H interstitial in amorphous In-W-O (In:W = 14:1) was studied in DD-PBE0 (remark: a learned potential made the glass; leaves out levels buried in the valence band), where its SD over sites of the filled KS level of H, q = -1 equals 0.18 eV.